Calculated properties

- Ta<sub>2</sub>N [P-3m1], random distribution of Mo on the Ta sublattice, 12.1 per 100 lattice sites, or 18% of the Ta sites: GGA-PBEsol (remark: a cell changed shape, which a film might not allow) minimum interatomic distance r<sub>min</sub> for Mo-Mo pairs 2.73 Å, shortest Mo–N distance 2.12 Å, shortest Mo–Ta distance 2.74 Å, minimum interatomic distance r<sub>min</sub> for N-N pairs 2.83 Å, shortest N–Ta distance 2.10 Å, minimum interatomic distance r<sub>min</sub> for Ta-Ta pairs 2.81 Å
- RuAl [Pm-3m], randomly placed Mo atoms on Al sites, 6.1 per 100 lattice sites, or 12% of the Al sites: GGA-PBEsol minimum interatomic distance r<sub>min</sub> for Mo-Mo pairs 3.06 Å, shortest Mo–Al distance 2.90 Å, shortest Mo–Ru distance 2.49 Å, minimum interatomic distance r<sub>min</sub> for Al-Al pairs 2.91 Å, shortest Al–Ru distance 2.54 Å, minimum interatomic distance r<sub>min</sub> for Ru-Ru pairs 2.94 Å
- Al<sub>8</sub>Mo<sub>3</sub> [C2/m], random distribution of Al on the Mo sublattice, 6.1 per 100 lattice sites, or 22% of the Mo sites: GGA-PBEsol minimum interatomic distance r<sub>min</sub> for Mo-Mo pairs 3.24 Å, shortest Mo–Al distance 2.54 Å, minimum interatomic distance r<sub>min</sub> for Al-Al pairs 2.56 Å